First-principles data

r²SCAN+rVV10 gives Cs$_2$NbI$_4$Cl$_2$ (No. 139) a Nb NQCC (absolute value) of 20.7 MHz, a highest NQR transition frequency for Nb of 3.45 MHz, a principal EFG component V$_{zz}$ at the I site of 29.5 ×10²¹ V/m², an asymmetry parameter of the electric field gradient at I of 0.22, an I NQCC (absolute value) of 491 MHz and a highest NQR transition frequency for I of 146 MHz.
r2SCAN predicts that Ca13Sc6F43 (R3) has a calculated E$_g$ (direct) of 0.19 eV.
r²SCAN+U gives CaCu$_2$GaF$_8$ (calcium copper gallium fluoride) (No. 12) a principal EFG component V$_{zz}$ at the Ca site of 4.93 ×10²¹ V/m², an asymmetry parameter of the electric field gradient at Ca of 0.43, a Ca NQCC (absolute value) of 4.86 MHz, a highest NQR transition frequency for Ca of 1.02 MHz, a principal EFG component V$_{zz}$ at the Cu site of 9.12 ×10²¹ V/m² and an asymmetry parameter of the electric field gradient at Cu of 0.55.
r2SCAN gives intermetallic YPd$_4$GaAl$_2$ (No. 166) an ω$_p$ of 5.31 eV, a root-mean-square Fermi velocity of 7.51 ×10⁵ m/s, a ρ·λ of 14.0 ×10⁻¹⁶ Ω m², a plasma frequency along the direction where it is lowest of 4.40 eV, a ħω_p (max) of 5.71 eV and a product of bulk resistivity and mean free path (ρ$_{0λ}$) along the optimal axis of 12.2 ×10⁻¹⁶ Ω m².
r2SCAN predicts that La$_3$Ag$_2$Si$_4$ (lanthanum silver silicide) (No. 12) has an elastic stiffness constant C$_{11}$ of 142 GPa, an elastic stiffness constant C$_{12}$ of 55.8 GPa, an elastic stiffness constant C$_{13}$ of 49.2 GPa, an elastic stiffness constant C$_{22}$ of 149 GPa, an elastic stiffness constant C$_{23}$ of 58.1 GPa and an elastic stiffness constant C$_{33}$ of 156 GPa.
r²SCAN+rVV10 predicts that intermetallic GaSnBi$_2$ (No. 123) has an average Ga Bader charge of 0.06 e, an average Sn Bader charge of 0.11 e and an average Bi Bader charge of -0.08 e.
r²SCAN+SOC predicts that ZnSn(SO$_4$)$_2$ (No. 148) has an E$_g$ (r2SCAN+SOC) of 4.50 eV.
r2SCAN gives BaInF6 (P2/c) an electron m* at 6° relative to the a axis of 6.8 m0.
r2SCAN predicts that SrBi(CO$_3$)$_2$ (No. 15) has an electronic density of states at the Fermi level N(E$_F$) of 0.022 per eV per atom.
r2SCAN gives Y$_2$WRu$_5$B$_2$ (yttrium tungsten ruthenium boride) (No. 127) an ε$_2$^inter(3 eV) of 24 and an ε$_2$^inter(5 eV) of 12.
r²SCAN+rVV10 gives C$_{10}$H$_{15}$ClN$_4$O$_4$ (No. 4) a V/N of 8.7 Å^3/atom.
r²SCAN+rVV10 predicts that CH3I (Pnma) has an average C Bader charge of -0.24 e, an average H Bader charge of 0.08 e and an average I Bader charge of 0.01 e.